## K2TlGdI6 (space group C2)
HSE06 hybrid DFT results
calculated least direct gap: 4.16 eV
calculated band gap with spin-orbit coupling: 3.69 eV

## Sc2O3 (space group R-3c), no spin
r2SCAN meta-GGA results
calculated least direct gap: 4.86 eV
measured: Sc2O3 (cubic, Ia-3): band gap 6.0 eV